DFT results

## ordered Hf0.25Ti0.75O2 (#12), (001)-plane biaxial strain: +3.6%
GFN1-xTB (tight binding) results
theoretical smallest direct gap: 1.271 eV

## BaCaMg4As4 (P2/m)
LAK results
theoretical smallest direct gap: 1.768 eV

## Ta3NbO10 (Amm2)
DFT-HSE06 results
theoretical smallest direct gap: 4.268 eV

## wurtzite AlN
revPBE results
theoretical smallest direct gap: 4.208 eV
lab value: band gap = 6.2 eV (2H, 300 K)

## Sr3HfZr2O9 (#123)
HSE06@PBE results
theoretical smallest direct gap: 5.640 eV

## AuScCl4 (#12)
GW (G0W0@PBE) results
theoretical smallest direct gap: 3.175 eV

## ordered Cd0.75Zn0.25S0.5Se0.5 (#160), (11-20)-plane biaxial strain: +3%
DFT-PBEsol results
theoretical smallest direct gap: 0.237 eV

## LuGaPAs (Pmm2), +1.6% biaxial strain in the (010) plane, other dimensions held
PBE0@PBE results
theoretical smallest direct gap: 2.109 eV

## CuInW2O8 (#3), uniaxially strained by -2% along [001]
DFT-PBE results
theoretical smallest direct gap: 0.693 eV

## ordered InAl0.5Ga0.5O3 (#146), P = 9 GPa
HSE06@PBE results
theoretical smallest direct gap: 4.073 eV

## GeF2 (#19)
HSE06@PBE results
theoretical smallest direct gap: 5.583 eV

## Si3C5, sheet, +0.8% biaxial strain in its plane
DFT-PBE results
theoretical smallest direct gap: 1.230 eV